Simulation summary

harmonic phonons in HSE06 (as a correction to r2SCAN's) gives CuSc3O5 in Pbam (element: Cu) a one-dimensional root-mean-square displacement of copper at 0 K (HSE06) of 0.0519 Å and a one-dimensional root-mean-square displacement of copper at 298 K (HSE06) of 0.118 Å.